Cr2Ag6O9 (space group Fm-3m, cubic) | r²SCAN+U | volume per atom 14 Å^3/atom